First-principles data

Crystal	Symmetry	Case	Method	Remark	Result
Al1 Mo2 Ti3	P4/mmm	-	BEEF-vdW	-	density of states within about 0.4 eV of the Fermi energy 1.066 states/eV per atom
AlB2-type WB2	-	-	r²SCAN+rVV10	-	density of states within about 0.4 eV of the Fermi energy 0.414 states/eV per atom
beta-MoNi4	-	-	DFT (LDA)	-	density of states within about 0.4 eV of the Fermi energy 1.042 states/eV per atom
Ga2 Sb1 Se1 Te3	Cm	-	MVS	-	density of states within about 0.4 eV of the Fermi energy 0.432 states/eV per atom
Ba1 Ca2 Ni4 Si4 Sr1	I4mm	-	rSCAN	-	density of states within about 0.4 eV of the Fermi energy 0.654 states/eV per atom
AlB2-type TaB2	-	-	DFT (LDA)	-	density of states within about 0.4 eV of the Fermi energy 0.315 states/eV per atom
Cd1 Ga2 Zn1 Zr8	P422	-	DFT (PBEsol)	-	density of states within about 0.4 eV of the Fermi energy 1.091 states/eV per atom; shear modulus (VRH average) 39.70 GPa; E_VRH 106.3 GPa; maximum zone-centre phonon frequency ω_max of the modelled cell 270.7 1/cm; mixing enthalpy with respect to I422 Zr4ZnGa and I422 Zr4CdGa 0.061 meV/atom; VRH Poisson's ratio 0.339
Ag1 Au1 Ca2 P2	C2/m	-	optB88-vdW	-	density of states within about 0.4 eV of the Fermi energy 0.166 states/eV per atom
ordered TaSe0.75S1.25	Cm	-	vdW-DF2	-	density of states within about 0.4 eV of the Fermi energy 0.513 states/eV per atom
ordered Ta1.25Nb0.75Se	I4mm	-	BEEF-vdW	-	density of states within about 0.4 eV of the Fermi energy 0.607 states/eV per atom; mixing enthalpy with respect to P4/nmm Ta2Se and P4/nmm Nb2Se -28.81 meV/atom
Ca4 Cd1 Si4 Zn3	Imm2	-	vdW-DF-C09	-	density of states within about 0.4 eV of the Fermi energy 0.268 states/eV per atom
Cr1 Mo1 Ni10	I4/mmm	-	DFT (r2SCAN)	doubtful	density of states within about 0.4 eV of the Fermi energy 1.100 states/eV per atom; spin polarization around the Fermi energy -50.39 %; maximum zone-centre phonon frequency ω_max of the modelled cell 293.6 1/cm; maximum site-projected spin moment 1.873 Bohr magnetons; mixing enthalpy with respect to P4/mmm CrNi5 and P4/mmm MoNi5 -17.35 meV/atom
Fe3 Ir3 Nb2 Ni3 V1	P-1	-	DFT (r2SCAN)	doubtful	density of states within about 0.4 eV of the Fermi energy 0.471 states/eV per atom; spin polarization around the Fermi energy -49.41 %; maximum zone-centre phonon frequency ω_max of the modelled cell 262.7 1/cm; maximum site-projected spin moment 2.713 Bohr magnetons; mixing enthalpy with respect to Pmmm VFeIrNi and Pmmm NbFeIrNi 6.021 meV/atom
Ge7 Pb1 Sn4	P3m1	-	DFT (r2SCAN)	-	density of states within about 0.4 eV of the Fermi energy 0.136 states/eV per atom; shear modulus (VRH average) 32.98 GPa; E_VRH 81.90 GPa; elastic stiffness constant C11 98.14 GPa; elastic stiffness constant C12 32.85 GPa; elastic stiffness constant C13 23.09 GPa
ordered Zr2.5Ti0.5Sn	I4/mmm	-	DFT (r2SCAN)	-	density of states within about 0.4 eV of the Fermi energy 1.175 states/eV per atom; maximum zone-centre phonon frequency ω_max of the modelled cell 206.4 1/cm; mixing enthalpy with respect to Pm-3m Ti3Sn and Pm-3m Zr3Sn 19.65 meV/atom
Ir	Cmcm	-	optB86b-vdW	-	density of states within about 0.4 eV of the Fermi energy 1.253 states/eV per atom
Li1 Sn1 Ti2	Cmmm	-	DFT (PBEsol)	-	density of states within about 0.4 eV of the Fermi energy 1.070 states/eV per atom; maximum zone-centre phonon frequency ω_max of the modelled cell 414.8 1/cm
Bi3 Ga1 Sn1 Zn1	C2	-	v2-sregTM	-	density of states within about 0.4 eV of the Fermi energy 0.172 states/eV per atom
Ag1 Ca2 In4 Pt1	Amm2	-	DFT (PBEsol)	-	density of states within about 0.4 eV of the Fermi energy 0.385 states/eV per atom; shear modulus (VRH average) 31.10 GPa; E_VRH 80.74 GPa; maximum zone-centre phonon frequency ω_max of the modelled cell 188.4 1/cm; mixing enthalpy with respect to Cmcm CaPtIn2 and Cmcm CaAgIn2 10.37 meV/atom; VRH Poisson's ratio 0.298
Ga2SbSe4	I4/m	-	MVS	-	density of states within about 0.4 eV of the Fermi energy 0.382 states/eV per atom
Ag2 Cu2 Ni1	Cm	-	DFT (r2SCAN)	-	density of states within about 0.4 eV of the Fermi energy 0.506 states/eV per atom; maximum zone-centre phonon frequency ω_max of the modelled cell 212.4 1/cm; mixing enthalpy with respect to I4/m NiCu4 and I4/m NiAg4 88.55 meV/atom
Al1 Hf8 Pb3	P422	-	DFT (r2SCAN)	-	density of states within about 0.4 eV of the Fermi energy 0.527 states/eV per atom; maximum zone-centre phonon frequency ω_max of the modelled cell 328.1 1/cm
Hg1 P1 Sb1	Cm	-	optB88-vdW	-	density of states within about 0.4 eV of the Fermi energy 0.171 states/eV per atom
Hf1 N3 Ti1 W1	P-3m1	constrained to the HfZrTiN3 lattice	DFT (LDA)	-	density of states within about 0.4 eV of the Fermi energy 0.509 states/eV per atom